Q: What does HSE06 with spin–orbit coupling give for mobile holes (h⁺) in marcasite-type FeSe2 (space group Pnnm, orthorhombic)?
A: The maximum PF/τ at 300 K is 5.9 ×10¹⁰ W/(m K² s), the maximum PF/τ at 600 K is 15 ×10¹⁰ W/(m K² s) and the maximum PF/τ at 900 K is 26 ×10¹⁰ W/(m K² s).

Task: estimate the r²SCAN+rVV10 shifted to the HSE06 gap result for FeVSe3 (space group P21).
Answer: long-wavelength refractive index 3.53, electronic part of the relative permittivity (εel) 12.6, real refractive index (589 nm) 3.99, long-wavelength birefringence 0.815, double refraction for 589 nm light 0.789 and photon energy at which the direct absorption coefficient reaches 1 μm⁻¹ 1.54 eV

Task: estimate the r²SCAN+rVV10 and r²SCAN result for monoclinic ordered Sb2Se1.5S1.5 (space group P2_1/m, monoclinic).
Answer: effective mass of the electron polaron 0.66 m_e

Q: What does r²SCAN give for monoclinic F4 O2 Os1 Tl2 (space group C2/m, monoclinic)?
A: The Vzz at the Os nucleus is -47.4 ×10²¹ V/m², the Os-site field-gradient asymmetry parameter is 0.02, the Os NQCC (absolute value) is 986 MHz and the Os NQR frequency ν_NQR (highest line) is 493 MHz.

Task: estimate the G0W0 from PBE result for PbCuAsS3 (space group Pmn21) (on the r2SCAN structure).
Answer: theoretical band gap 1.7 eV
Measurements on PbCuAsS3 (Pmn21) find a band gap of 1.33 eV (295 K).

Task: estimate the r²SCAN+rVV10 with HSE06 band edges result for Mn incorporated on the vanadium sublattice in monoclinic O9 Se2 V2 (space group P2_1/c, monoclinic) (site 4e at 0.04 0.17 0.43, in the growth that favours it most) (remark: further charges may be stable).
Answer: formation energy at the VBM for charge state +1 0.98 eV, formation energy at the VBM for charge state 0 2.01 eV and formation energy at the VBM for charge state -1 3.91 eV

Q: What does r²SCAN+rVV10 give for La6CSb2 (space group Fm-3m)?
A: The magnetic moment is 0.0 μB/atom.

Task: estimate the r²SCAN+rVV10 result for RbGdHgTe3 (space group Cmcm).
Answer: θCW -4.9 K

Q: What does r²SCAN with spin–orbit coupling give for mobile holes (h⁺) in monoclinic Bi4 Sc2 Sr3 (space group C2/m, monoclinic) (remark: The undoped crystal's own electrons and holes change the coefficient by 10 μV/K or more up to 10¹⁸ per cm³ at 300 K, up to 10²⁰ at 600 K and up to 10²⁰ at 900 K, and the second set's often at heavier doping and lower temperature too. Those values hang on the gap, and on giving electrons and holes the same relaxation time. r2SCAN usually makes a gap too narrow)?
A: The thermopower at 300 K for a doping level of 1e+21 cm⁻³ is 33 uV/K.

Q: What does r²SCAN with HSE06 band edges give for W incorporated on the Bi sublattice in orthorhombic Bi2 O7 Sr2 (space group Imma, orthorhombic) (site 4d at 0.25 0.25 0.75, in equilibrium with the phases into which the crystal would decompose) (remark: further charges may be stable)?
A: The formation energy at the VBM for charge state +1 is -1.28 eV and the formation energy at the VBM for charge state 0 is 0.38 eV.

Q: What does r²SCAN give for monoclinic Cu2 Ga1 Sc8 (space group C2/m, monoclinic)?
A: The Vzz at the Cu nucleus is -2.69 ×10²¹ V/m², the Cu-site field-gradient asymmetry parameter is 0.69, the Cu NQCC (absolute value) is 14.3 MHz, the Cu NQR frequency ν_NQR (highest line) is 7.71 MHz, the Vzz at the Ga nucleus is 2.11 ×10²¹ V/m² and the Ga-site field-gradient asymmetry parameter is 0.86.

Task: estimate the r²SCAN result for the 193Ir Mössbauer spectrum of tetragonal Fe4 Ir1 Rh15 (space group P4/mmm, tetragonal).
Answer: QS(Ir) -0.46 mm/s, Vzz at the Ir nucleus -2.95 ×10²¹ V/m² and Ir-site field-gradient asymmetry parameter 0.00

Task: estimate the r²SCAN+rVV10 with HSE06 band edges result for O incorporated on the N sublattice in hexagonal antiperovskite Ba3SbN (remark: further charges may be stable).
Answer: trap level Et − Ev (+/0) 1.43 eV and trap depth Ec − Et (+/0) 0.01 eV

Task: estimate the r²SCAN result for cubic B1 Mg1 Ni3 (space group Pm-3m, cubic).
Answer: G 72.2 GPa, modulus of elasticity 189 GPa and universal anisotropy 1.5

Q: What does r²SCAN with spin–orbit coupling give for mobile holes (h⁺) in orthorhombic In4 Te3 (space group Pnnm, orthorhombic) (remark: The undoped crystal's own electrons and holes change the coefficient by 10 μV/K or more up to 10¹⁸ per cm³ at 600 K and up to 10¹⁹ at 900 K, and the second set's often at heavier doping and lower temperature too. Those values, of which some even have their sign reversed, hang on the gap, and on giving electrons and holes the same relaxation time. r2SCAN usually makes a gap too narrow. HSE06 gives these bands a gap of 0.44 eV)?
A: The maximum PF/τ at 300 K is 3.9 ×10¹⁰ W/(m K² s), the maximum PF/τ at 600 K is 8.9 ×10¹⁰ W/(m K² s) and the maximum PF/τ at 900 K is 15 ×10¹⁰ W/(m K² s).

Q: What does r²SCAN give for the 193Ir Mössbauer spectrum of rhombohedral Au1 Ba6 Ir1 Pt2 (space group R3, rhombohedral)?
A: The QS(Ir) is -0.70 mm/s, the Vzz at the Ir nucleus is -4.51 ×10²¹ V/m² and the Ir-site field-gradient asymmetry parameter is 0.00.